First-principles data

Formula  Symmetry  Functional  Calculated band gap [eV]  lab value
GaKTe2  #15  HSE06 hybrid DFT  2.12  -
AuS  #14  HSE06 hybrid DFT  0.82  -
Cu3S2Tl  #60  r2SCAN meta-GGA  0.36  -
Sn3WO6  P21/m  HSE06 hybrid DFT  3.28  -
O2Sb  #227  r2SCAN+rVV10  0.00  O2Sb (phase not stated): optical gap 2.95 eV (UV spectroscopy)
HgZnSiSe4  I-4  TASK  2.35  -
CoTi2NbS6  R-3  r2SCAN meta-GGA  0.00  -
AsCoS  #29  HSE06 hybrid DFT  1.77  band gap 0.75 eV (cobaltite, 298 K)
Cs2SiTe3  #12  DD-r2SCANH with spin-orbit coupling  2.50  -
CdGeK2O4  #29  r2SCAN+rVV10  2.95  -
Cu2Se5Zn3  #160  r2SCAN meta-GGA  0.00  -
Cl2NiO6  #4  r2SCAN+U  3.79  -